First-principles data

According to r²SCAN on r²SCAN+rVV10 geometries, a Cl atom (bonded to Si; accepting an H bond from O; one of 2 alike) of intact adsorbed Si2Cl6 on a-HfO₂ with OH coverage of 6.7 nm⁻² (surface coverage 0.84 nm⁻²) (remark: one small patch, and a learned potential made the glass; at best metastable, as a reacted form is lower) has a ground-state q_Bader(Cl) of -0.74 e, an atoms-in-molecules (AIM) charge on Cl with the core vacancy present and its charge counted of -0.01 e, a Bader electrons gained by the adsorbate upon core-hole creation (overestimates the charge transfer) of 0.14 and a spread of the Cl 2p3/2 initial-state shifts across like atoms (highest minus lowest) of 0.31 eV.

At the r2SCAN level, a Zn atom (bonded to 5 O; to 4 O without the defect; 3.41 Å from the defect) at an O vacancy holding one H (charge +1; as H on metal; the missing O was bonded to 2 In and 2 Zn; nearest metals Zn at 1.9 Å, In at 2.1 Å, In at 2.2 Å, Zn at 2.7 Å and Zn at 3.4 Å) in non-crystalline In-Zn oxide of metal composition In:Zn = 1:2 (remark: such values missed their lab check; a learned potential made the glass; includes a lasting rearrangement of the glass) shows a QCC C_Q for Zn-67 of 31.5 MHz and a quadrupole asymmetry parameter η of 0.56.

According to r²SCAN+rVV10, an N atom (bonded to 2 C and Hf, and to Ga of the surface) of intact adsorbed Hf(NEtMe)4 on a-InGaZnO₄ with OH coverage of 6.9 nm⁻² (surface coverage 0.43 nm⁻²) (remark: one small patch, and a learned potential made the glass; the surface is metastable, as it has a lower form; at best metastable, as a reacted form is lower) has a bonded N–C distance of 1.48 angstrom, a bonded N–Hf distance of 2.27 angstrom, a r(N_ads–Ga_surf) of 2.00 angstrom and a perpendicular height above the outermost heavy atom of the adsorbate-free substrate of 1.2 angstrom.

According to rev-vdW-DF2, the band of the rock of CH3 bonded to C (mixed with the twist of CH2 bonded to C and Zn; wag of CH2 bonded to C and Zn; the lower in wavenumber of 2 such; 2 modes per cell) at the reacting site after the step O-SiMe3* + ZnEt2 → O-ZnEt* + SiMe3Et (earlier: SiMe3(NMe2) binds at O-H and loses NMe2 as HNMe2) on surface-hydroxylated α-Al₂O₃(0001) with bridge-bonded OH at an areal density of 15.3 nm⁻² (A_cell = 1.4 nm²) (remark: such values missed their lab check in r2SCAN+rVV10; the product may have lower forms) has an intensity-weighted average harmonic wavenumber of 915 1/cm.